wurtzite AlN in No. 186, Ca–Ca complex (CaAl–CaAl), charge -1, spin 1/2, about Cs symmetry, nucleus: Al with 4 N at 1.87 to 1.90 Å, 4.5 Å from the atom with the most spin, mean of 2 alike by r2SCAN on HSE06 geometries (remark: the isotropic part lacks core polarization) → ²⁷Al isotropic hyperfine coupling constant 3.02 MHz, axial part b of the aluminum-27 hyperfine interaction (A∥ = A_iso + 2b) 1.44 MHz